Simulation summary

crystal & space group & case & functional & remark & isotropic ⁹¹Zr hyperfine coupling a [MHz] \\
\hline
ordered Hf₀.₅Zr₀.₅O₂ & Pc & Ga–Si complex (Ga_Hf–Si_Hf), polar orthorhombic phase, Hf and Zr in alternate (001) planes, charge 0, spin 1/2, about C1 symmetry, nucleus: Zr with 7 O at 2.01 to 2.39 Å, 2.39 Å from the atom with the most spin & HSE06 & a lower, rearranged state exists; the isotropic part is numerically unsure by about 3 MHz; the isotropic part lacks core polarization & 3.53 \\
sapphire (Al₂O₃) & - & Ga–Zr complex (Ga_Al–Zr_Al), charge 0, spin 1/2, about C1 symmetry, nucleus: Zr with 6 O at 2.00 to 2.19 Å, part of the defect and with the most spin & HSE06 & hardly checked against measurements for such a metal; this charge is never the stable one; much of the isotropic part may be the PAW potential's error; the isotropic part is numerically unsure by about 3 MHz; the orbital term is left out, and may be large; the isotropic part lacks core polarization & 133 \\
m-ZrO₂ & - & N–Nb complex (N_O–Nb_Zr), charge -1, spin 1/2, on the O site with 4 Zr at a mean 2.21 Å, about C1 symmetry, nucleus: Zr with 6 O at 2.07 to 2.31 Å and 1 N at 2.19 Å, 3.34 Å from the atom with the most spin & r2SCAN on HSE06 geometries & hardly checked against measurements for such a metal; the isotropic part is numerically unsure by about 3 MHz; the isotropic part lacks core polarization; in a test radical the isotropic part was over 25% off the all-electron value & -2.71 \\
hexagonal La₂O₃ & P-3m1 & Al–Zr complex (Al_La–Zr_La), charge 0, spin 1/2, about Cs symmetry, nucleus: Zr with 5 O at 2.05 to 2.34 Å and 1 Al at 3.12 Å, part of the defect and with the most spin & r2SCAN on HSE06 geometries & hardly checked against measurements for such a metal; this charge is never the stable one; much of the isotropic part may be the PAW potential's error; the isotropic part is numerically unsure by about 3 MHz; the orbital term is left out, and may be large; the isotropic part lacks core polarization; in a test radical the isotropic part was over 25% off the all-electron value & -142 \\
AlN & - & B–Zr complex (B_Al–Zr_Al), charge -1, spin 1, about Cs symmetry, nucleus: Zr with 5 N at 2.13 to 2.60 Å, part of the defect and with the most spin & PBEsol on HSE06 geometries & hardly checked against measurements for such a metal; sensitive to the k-mesh; much of the isotropic part may be the PAW potential's error; the isotropic part is numerically unsure by about 3 MHz; the orbital term is left out, and may be large; the isotropic part lacks core polarization & -1.29 \\
ZrSiO4 & I41/amd & vacancy of O next to a vacancy of Si, charge -3, spin 1/2, about Cs symmetry, nucleus: Zr with 7 O at 2.00 to 2.36 Å, 3.71 Å from the atom with the most spin & DD-PBE0 on HSE06 geometries & hardly checked against measurements for such a metal; much of the isotropic part may be the PAW potential's error; the isotropic part is numerically unsure by about 3 MHz; the orbital term is left out, and may be large; the isotropic part lacks core polarization & -19.2 \\